Calculated properties

1. unsupported (101) nanosheet comprising 8 cationic layers of orthorhombic Pbcn-ZrO₂, indexed on a 5.0 × 5.6 × 5.2 Å cell, with 3 H2O taken up on each face per 41 Å² cell: PBEsol on r²SCAN+rVV10 geometries (remark: the same calculation in r2SCAN+rVV10 missed its lab check; the Pbcn crystal isn't quite a minimum; rough, as the bare film leaves this phase) E_ads per H₂O on the clean slab (negative if exothermic) -0.989 eV
2. free-standing (110) slab of tetragonal (P42/nmc) HfO₂ with 2 cation layers, indexed on a 3.6 × 3.6 × 5.2 Å cell, with 2 × (O replaced by 2 F) on each face per 26 Å² cell: HSE06 on r²SCAN+rVV10 geometries (remark: not checked against measurements; the film left that phase as it relaxed, and what it became depends on the search; the bare film was held to its symmetry) total-energy change per oxygen atom of the bare film replaced by 2 F, with uptake of HF and release of H₂O (exothermic if negative) -3.529 eV
3. free-standing (001) slab of tetragonal (P42/nmc) Hf₀.₅Zr₀.₅O₂ with 2 cation layers, indexed on a 3.6 × 3.6 × 5.2 Å cell, Hf and Zr in alternate planes, with 2 H2O taken up on each face per 26 Å² cell: r²SCAN on r²SCAN+rVV10 geometries (remark: the same calculation in r2SCAN+rVV10 missed its lab check; the film left that phase as it relaxed, and what it became depends on the search; the bare film was held to its symmetry) E_ads per H₂O on the clean slab (negative if exothermic) -1.225 eV